Compound, System, Method, Remark, Transition level above valence band of Si (+2/+1) [eV]
silicon vacancy (V_Si) in the vicinity of the Si(111)-SiO₂ interface, "7.8 Å from interface 2 into the Si, bonded to 4 Si atoms", TASK, one site in one model; one charge is only metastable; the same calculation in HSE06 missed its lab check, -0.39